Q: What does DFT-r2SCAN give for Zn3PdNi2 in P4/mmm?
A: The average Bader volume per Ni atom is 12.3 Å³, the average Bader volume per Pd atom is 16.0 Å³ and the average Bader volume per Zn atom is 11.2 Å³.

Q: What does r2SCAN+rVV10 give for C12H12N4S2 in P21/c?
A: The CBM effective mass is 2.60 m_0.

Task: estimate the DFT-r2SCAN result for Ni4TaHf in Imma.
Answer: resistivity–mean free path product along the worst axis 29.6 ×10⁻¹⁶ Ω m²

Q: What does r2SCAN+rVV10 give for CeSr2LiSe4 in P2/m?
A: The dNN(Li–Se) is 2.93 Å, the dNN(Ce–Se) is 2.94 Å and the dNN(Sr–Se) is 3.08 Å.

Q: What does DFT-r2SCAN give for Al4Au8Sr in I4/mmm?
A: The DOS(EF) is 0.33 per eV per atom.

Task: estimate the DFT-r2SCAN result for Rh5WTi6 in Cmmm.
Answer: C_abs/V of a small sphere in water (400–700 nm) 11 μm²/μm³ and C_abs/V of a small sphere in water (700–1350 nm) 4.6 μm²/μm³

Q: What does r2SCAN+rVV10 give for Pt2Te3S in C2/m?
A: The occupation n_3p per S atom is 4.5 and the occupied S 3p band centre relative to EF is -3.69 eV.

Q: What does DFT-r2SCAN give for In3ZnY4 in P4/mmm?
A: The B0 is 64 GPa.

Task: estimate the r2SCAN+U result for Ti3Ni3Te2O16 in Cm.
Answer: occupation n_5p per Te atom 1.2, occupied Te 5p band centre relative to the VBM -6.13 eV, occupation n_2p per O atom 4.9 and occupied O 2p band centre relative to the VBM -3.13 eV

Task: estimate the r2SCAN+rVV10 shifted to the HSE06 gap result for PuLiH2Cl8 in P-1.
Answer: refractive index at 589 nm in a direction 33° from the a axis 1.93, refractive index at 589 nm in a direction 37° from the b axis 1.97 and RI at 589 nm (17° from the c axis) 2.01

Q: What does r2SCAN+rVV10 give for ordered Cs1.5Na0.5NpS3 in C2/m?
A: The dNN(Np–S) is 2.72 Å, the dNN(Na–S) is 2.93 Å and the dNN(Cs–S) is 3.37 Å.

Q: What does r2SCAN shifted to the HSE06 gap give for Mg3SrGeN4 in Cm?
A: The computed onset energy in excess of the band gap Eg is 0.32 eV, the direct absorption edge (α = 10 μm⁻¹) is 3.50 eV, the optical absorption coefficient for vertical transitions at a wavelength of 589 nm is 0.00 per μm and the ideal solar cell efficiency for a 0.5 μm thick absorber with direct absorption only is 8.8 %.

Task: estimate the DFT-r2SCAN result for Mg5AgAu3 in P63/mcm.
Answer: N(EF) with SOC 0.26 per eV per atom

Q: What does DFT-r2SCAN give for SnLa5Si2 in I4/mcm?
A: The La 5d partial density of states at the Fermi level per eV per La atom is 0.97, the La 4f partial density of states at the Fermi level per eV per La atom is 0.078, the Sn 5s partial density of states at the Fermi level per eV per Sn atom is 0.023, the Sn 5p partial density of states at the Fermi level per eV per Sn atom is 0.21 and the Si 3p partial density of states at the Fermi level per eV per Si atom is 0.14.

Q: What does DFT-r2SCAN give for Al4AgLaGe2 in R-3m?
A: The average La Bader charge is 1.47 e, the average Ag Bader charge is -3.23 e, the average Al Bader charge is 1.59 e and the average Ge Bader charge is -2.31 e.

Q: What does DFT-r2SCAN give for Ru5Sc2B4 in Pbam?
A: The plasma frequency is 2.20 eV, the root-mean-square Fermi velocity is 2.94 ×10⁵ m/s, the resistivity–mean free path product (ρλ) is 32.3 ×10⁻¹⁶ Ω m², the min. plasma freq. is 1.38 eV, the maximum plasma energy ħω_p is 2.80 eV and the ρλ along the most favorable axis is 22.3 ×10⁻¹⁶ Ω m².

Q: What does r2SCAN+U give for Cr3Ba5O12F in P63?
A: The electron effective mass along c is 13 m_0.

Task: estimate the DFT-r2SCAN result for ZrHf2Li6N6 in P-31m.
Answer: cell volume per atom 10.0 Å³ per atom

Task: estimate the DFT-r2SCAN result for Zn6AgFe in P4/mmm (remark: metallic, and in good metals electrons carry most of the heat).
Answer: K/G 2.85, longitudinal elastic wave velocity (vl) 4.39 km/s, transverse sound velocity 2.15 km/s, Debye velocity 2.41 km/s, TD 298 K and theoretical minimum κL 0.83 W/m·K

Q: What does r2SCAN+rVV10 give for Tl2TbBiSe4 in P2/m (remark: 4f levels left out)?
A: The ΔE_hull is 3 meV/atom, the volumetric mass density is 7.78 g/cc and the energy of formation including the spin-orbit interaction is -0.992 eV/atom.

Task: estimate the DFT-r2SCAN result for ScIrIn5 in P4/mmm.
Answer: scandium electric field gradient (Vzz) -0.42 ×10²¹ V/m², asymmetry parameter of the electric field gradient at Sc 0.00, magnitude of the Sc quadrupole coupling constant 2.23 MHz and highest NQR transition frequency for Sc 0.479 MHz

Q: What does r2SCAN+U give for PuKBr6 in R-3?
A: The cell volume per atom is 37.9 Å³ per atom.

Q: What does DFT-r2SCAN give for VW2Mo3 in Cmmm?
A: The unscreened free-electron (Drude) plasma energy is 7.04 eV, the lowest of the three principal unscreened plasma energies is 6.87 eV, the ħω of the lowest plasmon is 10.91 eV, the localised surface plasmon Q factor (−ε1/ε2) for 633 nm light is 0.04, the solar absorptivity of the opaque material is 36 % and the light transmittance τv of a 10 nm layer is 17 %.

Task: estimate the r2SCAN+rVV10 result for Bi5S8 in F-43m.
Answer: C11 46.5 GPa, C12 31.1 GPa and C44 6.2 GPa